Relaxed structures from a DFT study of interstitial H near the interface of SiO2 on Si(001)

They can include metastable forms and reference structures, such as a clean host or a free molecule. Learned potentials proposed many of the starting structures, and made any amorphous part.

A periodic cell (H7O86Si166, net moment 1 μB), relaxed in r2SCAN:
259
Lattice="12.1738 0 0 0 12.1738 0 -0.3008 0.1299 29.8115" pbc="T T T"
O 0.975 8.327 0
O 5.981 6.072 0.102
Si 9.366 11.248 0.114
O 3.817 1.386 0.214
Si 2.47 8.95 0.403
Si 2.267 0.922 0.54
O 10.423 10.085 0.479
Si 4.492 5.553 0.636
Si 11.737 7.677 0.633
Si 7.121 10.566 0.628
Si 5.295 1.919 0.701
Si 11.914 3.907 0.728
Si 7.466 6.621 0.676
Si 9.567 3.282 0.892
O 9.887 0.301 1.017
Si 2.329 10.981 1.68
Si 3.525 7.34 1.823
Si 6.119 0.078 1.925
Si 1.12 2.433 1.947
Si 7.207 8.591 1.935
Si 10.914 9.43 1.924
Si 8.419 4.965 2.033
Si 12.109 5.866 1.98
Si 4.826 3.736 2.068
Si 9.668 1.394 2.22
Si 4.178 11.56 3.146
Si 5.329 8.01 3.241
Si 0.52 10.417 3.163
Si 2.923 3.14 3.314
Si 1.77 6.64 3.257
Si 9.045 9.093 3.33
Si 7.809 0.688 3.433
Si 11.587 1.782 3.449
Si 6.648 4.284 3.408
Si 10.253 5.554 3.383
Si 1.128 8.548 4.54
Si 3.548 1.219 4.561
Si 5.995 6.178 4.641
Si 4.755 9.804 4.629
Si 10.88 3.678 4.692
Si 2.367 4.917 4.721
Si 8.446 10.961 4.668
Si -0.045 12.109 4.722
Si 7.207 2.481 4.787
Si 9.655 7.342 4.757
Si 1.782 0.608 6.018
Si 5.334 1.834 6.019
Si 0.523 4.306 6.045
Si 4.204 5.529 6.037
Si 11.524 7.971 6.016
Si 2.931 9.157 5.97
Si 6.599 10.368 6.01
Si 10.264 11.556 6.046
Si 9.067 3.072 6.076
Si 7.804 6.735 6.056
Si 9.671 1.228 7.396
Si 1.143 2.455 7.367
Si 4.776 3.676 7.38
Si 8.429 4.902 7.41
Si -0.074 6.136 7.388
Si 3.567 7.355 7.375
Si 7.208 8.558 7.407
Si 10.879 9.754 7.417
Si 2.357 10.964 7.381
Si 5.988 12.193 7.376
Si 7.824 0.636 8.732
Si 11.495 1.858 8.742
Si 2.956 3.078 8.739
Si 10.268 5.521 8.746
Si 1.752 6.729 8.743
Si 4.173 11.572 8.743
Si 6.599 4.273 8.755
Si 5.389 7.94 8.763
Si 9.044 9.141 8.772
Si 0.528 10.392 8.758
Si -0.075 0.053 10.115
Si 3.562 1.243 10.088
Si 7.229 2.458 10.109
Si 10.895 3.693 10.104
Si 2.369 4.904 10.105
Si 5.983 6.094 10.129
Si 9.634 7.299 10.137
Si 1.118 8.545 10.095
Si 4.785 9.765 10.113
Si 8.436 10.995 10.098
Si 5.39 1.846 11.444
Si 2.946 9.138 11.436
Si 1.748 0.657 11.479
Si 9.057 3.102 11.46
Si 0.567 4.279 11.467
Si 4.163 5.499 11.514
Si 7.809 6.681 11.509
Si 11.472 7.914 11.465
Si 6.609 10.398 11.459
Si 10.259 11.624 11.454
Si 9.675 1.299 12.815
Si 4.797 3.642 12.841
Si -0.037 6.083 12.831
Si 3.521 7.349 12.85
Si 7.181 8.553 12.791
Si 10.834 9.762 12.767
Si 2.333 10.956 12.768
Si 5.997 12.225 12.828
Si 1.194 2.489 12.878
Si 8.431 4.855 12.918
Si 8.984 9.216 14.114
Si 0.51 10.294 14.091
Si 4.141 11.555 14.13
Si 7.827 0.757 14.163
Si 11.515 1.873 14.175
Si 10.318 5.534 14.172
Si 5.356 7.993 14.163
Si 3.051 3.015 14.286
Si 6.556 4.237 14.276
Si 1.739 6.69 14.262
Si 9.716 7.412 15.423
Si 8.371 11.079 15.444
Si -0.091 12.129 15.389
Si 5.961 6.183 15.483
Si 3.591 1.105 15.623
Si 2.513 4.891 15.607
Si 1.058 8.533 15.575
Si 4.766 9.793 15.561
Si 7.123 2.405 15.738
Si 10.998 3.3 15.997
Si 7.926 6.631 16.632
Si 10.293 11.439 16.723
Si 1.767 0.127 16.796
Si 2.822 9.378 16.841
Si 6.441 10.936 16.781
Si 8.812 3.578 16.933
Si 11.247 8.452 16.885
Si 5.535 1.048 16.999
H 11.068 2.119 16.97
Si 0.745 4.312 16.998
Si 4.306 5.589 17.025
O 8.262 5.105 17.11
O 10.739 9.951 17.245
O 2.308 10.849 17.343
O 0.391 5.793 17.582
H 4.805 4.37 17.732
H 10.047 0.119 17.913
O 7.838 7.66 17.896
O 1.255 0.851 18.161
O 3.066 8.449 18.186
O 6.877 10.182 18.189
O 1.213 3.465 18.319
O 11.311 7.829 18.396
O 9.043 3.144 18.497
Si 4.139 7.318 18.666
Si 11.69 6.329 18.83
Si 7.024 8.696 18.821
O 10.364 5.428 18.953
O 5.535 8.088 18.978
Si 1.631 2.111 19.088
Si 4.659 1.314 19.224
O 3.237 2.123 19.314
Si 9.636 4.153 19.625
O 4.417 11.982 19.824
O 3.713 6.725 20.142
O 5.678 2.124 20.191
O 0.386 6.308 20.172
O 7.834 8.818 20.21
O 10.756 3.369 20.446
O 0.802 1.958 20.471
O 8.451 4.718 20.536
H 2.169 11.036 20.549
O 6.069 5.73 20.812
Si 3.497 11.384 21.047
O 8.045 1.506 21.112
H 2.397 7.949 21.082
O 8.697 11.156 21.117
O 10.612 0.845 21.163
Si 11.541 2.183 21.181
Si 4.697 6.357 21.4
Si 6.582 2.041 21.529
Si 8.117 9.705 21.534
Si 7.263 4.954 21.574
Si 9.123 0.434 21.663
Si 0.524 6.93 21.653
O 1.696 8.035 21.737
O 4.193 10.077 21.695
O 6.729 3.533 22.138
O 11.308 7.636 22.058
O 3.379 0.349 22.196
O 5.056 7.692 22.223
O 3.991 5.236 22.323
O 6.717 9.818 22.322
O 9.2 9.049 22.517
O 5.888 1.083 22.646
O 0.783 5.668 22.633
Si 5.233 9.252 22.603
O 11.762 2.677 22.705
O 7.732 5.866 22.83
Si 4.357 1.135 23.208
O 3.906 2.68 23.168
O 9.951 4.597 23.199
Si 10.39 8.243 23.225
O 9.029 0.494 23.28
Si 3.871 4.226 23.583
Si 10.981 3.526 23.84
Si 8.946 5.669 23.884
O 9.732 7.057 24.121
Si 1.072 5.301 24.172
O 11.295 9.156 24.219
O 4.986 9.432 24.202
O 2.447 4.484 24.29
O 11.31 0.252 24.457
Si 9.852 0.932 24.591
O 4.26 0.451 24.681
O 10.076 2.526 24.726
O -0.108 4.331 24.731
O 5.04 4.511 24.674
O 1.147 6.664 25.021
O 1.709 11.998 24.958
O 4.808 7.051 25.133
O 8.411 5.109 25.292
Si 5.441 8.503 25.455
O 7.069 8.487 25.602
Si 0.232 12.164 25.601
Si 11.188 9.382 25.829
Si 3.099 12.276 25.756
O 9.08 0.45 25.904
Si 4.947 5.617 25.855
O 9.596 9.429 26.094
O -0.236 10.757 26.293
Si 1.126 7.375 26.47
O 2.272 8.519 26.495
O 0.324 1.323 26.561
O 11.874 8.139 26.629
Si 8.08 9.262 26.614
O 2.921 1.394 26.73
O 6.282 5.74 26.747
O 3.32 11.003 26.723
Si 7.75 5.069 26.756
O 3.677 5.25 26.763
O 7.462 10.749 26.806
O 4.828 8.97 26.885
O 7.454 3.546 27.188
Si 8.283 12.092 27.181
Si 3.331 9.477 27.251
Si 1.567 1.927 27.454
O 1.755 3.548 27.614
O 1.386 6.208 27.585
O 7.268 1.027 27.755
Si 2.478 5.007 27.808
O 8.727 5.866 27.78
O 8.175 8.469 28.018
Si 7.284 2.506 28.404
O 9.326 11.725 28.361
Si 8.74 7.154 28.796
O 3.022 9.384 28.84
O 1.277 1.208 28.88
H -0.159 4.276 29.131
O 5.893 2.605 29.243
H 6.035 10.479 29.195
O 8.563 2.784 29.348
O 3.162 5.158 29.272
O 10.273 7.423 29.322

A periodic cell (H7O86Si166, net moment 1 μB), relaxed in r2SCAN:
259
Lattice="12.1738 0 0 0 12.1738 0 -0.3008 0.1299 29.8115" pbc="T T T"
O 0.977 8.328 0.001
O 5.983 6.069 0.104
Si 9.37 11.25 0.108
O 3.821 1.39 0.212
Si 2.472 8.951 0.404
Si 2.271 0.925 0.538
O 10.429 10.09 0.476
Si 4.494 5.551 0.64
Si 11.738 7.678 0.631
Si 7.125 10.565 0.627
Si 5.299 1.923 0.7
Si 11.919 3.91 0.731
Si 7.471 6.617 0.673
Si 9.572 3.284 0.891
O 9.889 0.305 1.009
Si 2.334 10.983 1.681
Si 3.529 7.341 1.824
Si 6.124 0.079 1.923
Si 1.127 2.435 1.949
Si 7.214 8.589 1.932
Si 10.918 9.432 1.921
Si 8.425 4.965 2.035
Si 12.114 5.869 1.983
Si 4.832 3.737 2.073
Si 9.673 1.395 2.216
Si 4.185 11.561 3.147
Si 5.336 8.01 3.242
Si 0.525 10.417 3.162
Si 2.93 3.14 3.317
Si 1.777 6.64 3.26
Si 9.051 9.093 3.329
Si 7.815 0.689 3.432
Si 11.592 1.782 3.448
Si 6.655 4.285 3.412
Si 10.259 5.554 3.386
Si 1.134 8.55 4.542
Si 3.557 1.22 4.564
Si 6.003 6.181 4.644
Si 4.763 9.805 4.63
Si 10.887 3.678 4.693
Si 2.376 4.917 4.725
Si 8.453 10.962 4.667
Si -0.037 12.109 4.722
Si 7.215 2.481 4.788
Si 9.662 7.343 4.759
Si 1.79 0.608 6.019
Si 5.343 1.834 6.023
Si 0.531 4.305 6.048
Si 4.214 5.529 6.043
Si 11.531 7.97 6.018
Si 2.939 9.158 5.972
Si 6.607 10.37 6.011
Si 10.272 11.556 6.045
Si 9.074 3.071 6.078
Si 7.81 6.739 6.061
Si 9.681 1.228 7.397
Si 1.153 2.453 7.37
Si 4.79 3.675 7.388
Si 8.435 4.902 7.411
Si -0.065 6.134 7.391
Si 3.576 7.356 7.378
Si 7.216 8.565 7.412
Si 10.886 9.755 7.416
Si 2.367 10.965 7.383
Si 5.999 12.194 7.381
Si 7.838 0.638 8.738
Si 11.503 1.856 8.746
Si 2.966 3.077 8.743
Si 10.274 5.521 8.744
Si 1.761 6.727 8.746
Si 4.185 11.572 8.748
Si 6.615 4.27 8.767
Si 5.397 7.943 8.765
Si 9.054 9.15 8.778
Si 0.536 10.39 8.756
Si -0.07 0.047 10.115
Si 3.577 1.244 10.093
Si 7.254 2.451 10.125
Si 10.901 3.695 10.103
Si 2.381 4.901 10.11
Si 5.99 6.098 10.129
Si 9.639 7.301 10.131
Si 1.126 8.546 10.093
Si 4.793 9.766 10.121
Si 8.446 11.004 10.115
Si 2.951 9.135 11.443
Si 1.754 0.649 11.471
Si 5.408 1.845 11.451
Si 9.088 3.1 11.489
Si 0.567 4.284 11.464
Si 4.176 5.499 11.519
Si 7.815 6.681 11.505
Si 11.478 7.917 11.454
Si 6.619 10.399 11.471
Si 10.276 11.636 11.48
Si 4.83 3.647 12.843
Si -0.031 6.102 12.818
Si 7.188 8.546 12.794
Si 10.824 9.751 12.767
Si 2.338 10.956 12.771
Si 6.013 12.228 12.84
Si 9.72 1.307 12.861
Si 1.224 2.491 12.852
Si 8.444 4.871 12.916
Si 3.527 7.346 12.858
Si 8.983 9.199 14.135
Si 0.5 10.286 14.079
Si 4.145 11.55 14.139
Si 7.852 0.759 14.185
Si 10.339 5.529 14.181
Si 5.368 7.978 14.167
Si 3.07 3.013 14.258
Si 6.586 4.233 14.283
Si 1.736 6.691 14.264
Si 11.697 1.959 14.422
H 0.752 2.293 15.421
Si -0.117 12.056 15.449
Si 5.958 6.164 15.496
Si 9.7 7.396 15.452
Si 8.346 11.062 15.456
Si 3.556 1.099 15.617
Si 2.487 4.864 15.594
Si 1.037 8.535 15.581
Si 4.761 9.773 15.557
Si 10.858 3.789 15.694
Si 7.13 2.397 15.761
Si 7.913 6.601 16.671
Si 2.825 9.342 16.839
Si 6.411 10.932 16.793
Si 10.248 11.406 16.753
Si 1.757 12.243 16.823
Si 8.831 3.579 16.925
Si 0.657 4.328 16.939
Si 11.229 8.446 16.914
Si 5.504 1.051 16.995
Si 4.285 5.553 17.018
O 8.225 5.083 17.204
O 10.683 9.927 17.305
O 2.356 10.815 17.368
O 0.479 5.8 17.631
H 4.795 4.331 17.711
H 10.03 0.142 17.908
O 7.837 7.668 17.904
O 1.25 0.761 18.207
O 1.003 3.349 18.206
O 3.055 8.399 18.174
O 6.848 10.18 18.202
O 11.349 7.827 18.42
O 9.197 3.103 18.453
Si 4.132 7.278 18.663
Si 7.005 8.691 18.828
Si 11.745 6.332 18.854
Si 1.566 2.094 19.048
O 10.415 5.431 18.957
O 5.524 8.062 18.967
Si 4.592 1.357 19.203
O 3.179 2.198 19.238
Si 9.675 4.15 19.605
O 4.321 12.031 19.807
O 3.709 6.702 20.146
O 5.613 2.147 20.189
O 0.427 6.316 20.203
O 7.81 8.817 20.22
O 8.425 4.688 20.449
O 0.782 1.973 20.462
O 10.75 3.407 20.515
H 2.131 11.007 20.591
O 6.069 5.728 20.805
O 10.589 0.865 21.147
O 7.997 1.47 21.065
H 2.409 7.957 21.113
O 8.71 11.144 21.127
Si 3.459 11.398 21.053
Si 11.534 2.191 21.198
Si 4.702 6.357 21.402
Si 6.551 2.035 21.503
Si 7.276 4.939 21.532
Si 8.116 9.699 21.542
Si 9.103 0.44 21.648
Si 0.545 6.929 21.687
O 4.213 10.11 21.682
O 1.73 8.02 21.793
O 6.743 3.522 22.112
O 11.327 7.641 22.071
O 3.342 0.36 22.205
O 5.057 7.708 22.202
O 4.004 5.247 22.342
O 6.724 9.825 22.342
O 9.2 9.03 22.515
O 5.862 1.08 22.628
Si 5.232 9.266 22.597
O 11.773 2.645 22.733
O 0.779 5.657 22.659
O 7.772 5.847 22.781
Si 4.338 1.139 23.206
O 3.902 2.688 23.174
O 9.972 4.579 23.208
Si 10.393 8.236 23.232
O 9.013 0.535 23.264
Si 3.877 4.232 23.597
Si 10.994 3.509 23.86
Si 8.955 5.654 23.869
O 9.737 7.042 24.119
Si 1.074 5.293 24.196
O 11.288 9.153 24.23
O 4.971 9.431 24.196
O 2.458 4.493 24.311
O 11.287 0.238 24.463
Si 9.835 0.933 24.589
O 4.247 0.45 24.677
O 5.046 4.506 24.691
O 10.081 2.521 24.752
O -0.095 4.311 24.754
O 1.134 6.659 25.041
O 1.693 11.998 24.957
O 4.808 7.049 25.13
O 8.389 5.108 25.271
Si 5.432 8.505 25.449
O 7.06 8.494 25.598
Si 0.217 12.163 25.604
Si 11.179 9.383 25.84
Si 3.085 12.277 25.753
O 9.049 0.44 25.889
Si 4.948 5.62 25.864
O 9.585 9.432 26.099
O -0.244 10.756 26.303
Si 1.115 7.376 26.486
O 2.26 8.521 26.502
O 0.313 1.323 26.562
O 11.862 8.139 26.644
Si 8.069 9.262 26.617
O 2.911 1.396 26.724
Si 7.749 5.071 26.747
O 3.309 11.005 26.721
O 3.676 5.262 26.774
O 6.282 5.746 26.757
O 7.447 10.746 26.82
O 4.819 8.972 26.878
O 7.456 3.548 27.183
Si 8.272 12.09 27.182
Si 3.324 9.48 27.251
Si 1.559 1.93 27.452
O 1.752 3.551 27.613
O 1.382 6.211 27.602
O 7.266 1.03 27.761
Si 2.476 5.009 27.816
O 8.736 5.867 27.763
O 8.169 8.463 28.017
Si 7.286 2.512 28.403
O 9.325 11.727 28.354
Si 8.743 7.148 28.79
O 3.024 9.387 28.842
O 1.277 1.212 28.88
H -0.154 4.278 29.133
O 5.896 2.614 29.244
H 6.036 10.478 29.197
O 8.566 2.792 29.346
O 3.161 5.152 29.281
O 10.273 7.421 29.321

A periodic cell (H7O86Si166, net moment 1 μB), relaxed in r2SCAN:
259
Lattice="12.1738 0 0 0 12.1738 0 -0.3008 0.1299 29.8115" pbc="T T T"
O 0.97 8.334 0.002
O 5.973 6.079 0.102
Si 9.362 11.259 0.111
O 3.812 1.397 0.212
Si 2.466 8.955 0.405
Si 2.262 0.931 0.541
O 10.42 10.097 0.477
Si 4.485 5.56 0.641
Si 11.73 7.686 0.632
Si 7.117 10.576 0.628
Si 5.291 1.93 0.698
Si 11.909 3.917 0.729
Si 7.461 6.626 0.672
Si 9.561 3.291 0.892
O 9.881 0.312 1.015
Si 2.325 10.989 1.68
Si 3.52 7.348 1.827
Si 6.115 0.089 1.925
Si 1.115 2.443 1.948
Si 7.204 8.598 1.931
Si 10.909 9.441 1.923
Si 8.413 4.973 2.034
Si 12.101 5.876 1.982
Si 4.823 3.744 2.071
Si 9.662 1.404 2.22
Si 4.174 11.57 3.147
Si 5.327 8.02 3.241
Si 0.516 10.428 3.163
Si 2.918 3.151 3.314
Si 1.763 6.651 3.258
Si 9.04 9.104 3.33
Si 7.805 0.7 3.436
Si 6.643 4.293 3.411
Si 10.247 5.565 3.386
Si 11.582 1.794 3.45
Si 1.123 8.56 4.542
Si 3.544 1.23 4.562
Si 5.99 6.188 4.641
Si 4.751 9.814 4.63
Si 10.874 3.69 4.695
Si 2.36 4.929 4.72
Si 8.441 10.971 4.671
Si 12.124 12.12 4.723
Si 7.204 2.493 4.792
Si 9.649 7.354 4.759
Si 1.778 0.62 6.019
Si 5.328 1.846 6.021
Si 0.518 4.318 6.048
Si 4.194 5.544 6.036
Si 11.52 7.983 6.018
Si 2.927 9.168 5.973
Si 6.593 10.378 6.013
Si 10.259 11.569 6.048
Si 9.062 3.087 6.083
Si 7.797 6.746 6.059
Si 5.98 0.031 7.379
Si 9.665 1.241 7.4
Si 1.139 2.466 7.369
Si 4.766 3.692 7.376
Si 8.426 4.919 7.418
Si 12.098 6.149 7.392
Si 3.561 7.367 7.38
Si 7.198 8.566 7.411
Si 10.875 9.766 7.418
Si 2.354 10.976 7.382
Si 7.816 0.65 8.733
Si 11.49 1.871 8.744
Si 2.952 3.091 8.741
Si 6.585 4.291 8.75
Si 10.27 5.542 8.754
Si 1.747 6.74 8.752
Si 5.38 7.95 8.772
Si 9.038 9.151 8.769
Si 0.526 10.405 8.758
Si 4.167 11.583 8.751
Si -0.08 0.065 10.115
Si 3.556 1.257 10.093
Si 7.207 2.477 10.1
Si 10.892 3.709 10.105
Si 2.366 4.911 10.114
Si 5.979 6.106 10.138
Si 9.642 7.326 10.149
Si 1.119 8.564 10.1
Si 4.777 9.777 10.125
Si 8.426 11.001 10.092
Si 9.032 3.134 11.437
Si 10.246 11.633 11.441
Si 1.739 0.674 11.481
Si 5.383 1.852 11.453
Si 0.56 4.294 11.478
Si 4.162 5.498 11.528
Si 7.812 6.696 11.509
Si 11.484 7.958 11.483
Si 2.941 9.147 11.456
Si 6.607 10.405 11.465
Si 9.617 1.31 12.761
Si -0.033 6.121 12.823
Si 7.198 8.565 12.795
Si 10.842 9.814 12.799
Si 2.336 10.982 12.777
Si 5.992 12.227 12.835
Si 1.163 2.489 12.894
Si 4.786 3.635 12.863
Si 8.435 4.879 12.915
Si 3.532 7.353 12.863
Si 11.409 1.926 14.132
Si 8.998 9.222 14.136
Si 0.52 10.392 14.133
Si 4.149 11.545 14.143
Si 7.82 0.755 14.167
Si 10.346 5.529 14.187
Si 5.385 7.978 14.166
Si 3.025 2.998 14.309
Si 6.572 4.228 14.279
Si 1.741 6.706 14.27
Si 9.73 7.422 15.445
Si -0.075 0.116 15.493
Si 5.984 6.165 15.495
Si 8.401 11.093 15.462
Si 3.588 1.079 15.647
Si 10.906 3.712 15.611
Si 2.497 4.881 15.626
Si 1.076 8.58 15.569
Si 4.801 9.774 15.559
Si 7.146 2.401 15.755
H 0.606 1.461 16.089
Si 7.952 6.602 16.657
Si 2.879 9.313 16.85
Si 6.46 10.933 16.796
Si 10.308 11.48 16.775
Si 8.891 3.564 16.889
Si 0.667 4.27 16.928
Si 11.278 8.48 16.89
Si 1.858 12.195 16.899
Si 5.541 1.051 17.014
Si 4.329 5.528 17.024
O 8.299 5.076 17.14
O 10.788 9.988 17.256
O 2.442 10.767 17.45
O 0.379 5.721 17.618
H 4.839 4.289 17.685
O 7.857 7.632 17.919
H 10.027 0.142 17.971
O 1.011 3.274 18.182
O 3.079 8.329 18.154
O 6.881 10.156 18.195
O 1.339 0.671 18.302
O 9.252 3.116 18.426
O 11.378 7.842 18.39
Si 4.17 7.238 18.672
Si 11.713 6.337 18.849
Si 7.03 8.67 18.831
O 10.352 5.498 19.024
O 5.545 8.051 18.979
Si 1.595 2.061 19.072
Si 4.616 1.368 19.22
O 3.206 2.215 19.255
Si 9.677 4.154 19.607
O 4.343 12.043 19.823
O 5.628 2.162 20.21
O 0.431 6.322 20.178
O 3.725 6.68 20.152
O 7.835 8.81 20.221
O 0.8 1.974 20.48
O 10.783 3.423 20.495
O 8.4 4.61 20.457
H 2.151 11.002 20.587
O 6.075 5.705 20.815
O 10.591 0.878 21.14
O 8.002 1.474 21.078
H 2.422 7.949 21.092
O 8.718 11.147 21.127
Si 3.475 11.393 21.057
Si 11.543 2.2 21.196
Si 4.713 6.342 21.414
Si 6.557 2.033 21.528
Si 7.275 4.915 21.549
Si 8.132 9.698 21.542
Si 9.111 0.443 21.65
Si 0.556 6.925 21.668
O 4.232 10.102 21.675
O 1.742 8.015 21.771
O 11.342 7.638 22.066
O 3.348 0.345 22.219
O 6.738 3.512 22.161
O 5.071 7.698 22.205
O 6.739 9.814 22.342
O 4.012 5.237 22.356
O 9.221 9.036 22.514
O 5.866 1.065 22.64
O 0.794 5.654 22.643
Si 5.246 9.258 22.594
O 11.773 2.65 22.732
O 7.783 5.848 22.774
Si 4.342 1.127 23.218
O 3.905 2.677 23.187
O 9.971 4.577 23.207
Si 10.41 8.235 23.227
O 9.025 0.534 23.266
Si 3.881 4.221 23.608
Si 10.997 3.512 23.861
Si 8.961 5.658 23.868
O 9.749 7.043 24.113
Si 1.079 5.297 24.185
O 11.301 9.153 24.228
O 4.977 9.428 24.192
O 2.458 4.489 24.314
O 11.295 0.239 24.463
Si 9.843 0.935 24.592
O 4.254 0.443 24.691
O -0.094 4.322 24.747
O 5.048 4.498 24.705
O 10.088 2.523 24.756
O 1.138 6.666 25.028
O 1.699 11.996 24.964
O 4.811 7.046 25.128
O 8.39 5.118 25.271
Si 5.434 8.503 25.447
O 7.062 8.494 25.595
Si 0.221 12.162 25.607
Si 11.181 9.383 25.837
Si 3.088 12.274 25.764
O 9.056 0.444 25.891
Si 4.949 5.62 25.87
O 9.587 9.432 26.091
O -0.244 10.756 26.305
Si 1.116 7.376 26.477
O 2.261 8.521 26.5
O 0.315 1.325 26.561
O 11.863 8.138 26.639
Si 8.071 9.265 26.612
O 2.911 1.395 26.733
Si 7.751 5.076 26.747
O 3.31 11.003 26.733
O 3.676 5.266 26.779
O 6.284 5.752 26.76
O 7.45 10.75 26.814
O 4.819 8.969 26.876
O 7.456 3.553 27.181
Si 8.271 12.095 27.18
Si 3.324 9.476 27.254
Si 1.558 1.932 27.455
O 1.752 3.552 27.614
O 1.377 6.209 27.591
O 7.261 1.035 27.754
Si 2.473 5.012 27.816
O 8.736 5.871 27.765
O 8.168 8.469 28.014
Si 7.28 2.516 28.4
O 9.319 11.735 28.358
Si 8.738 7.155 28.79
O 3.022 9.38 28.844
O 1.268 1.216 28.882
H -0.165 4.287 29.132
O 5.887 2.617 29.238
H 6.029 10.491 29.197
O 8.556 2.795 29.347
O 3.15 5.16 29.283
O 10.267 7.431 29.321
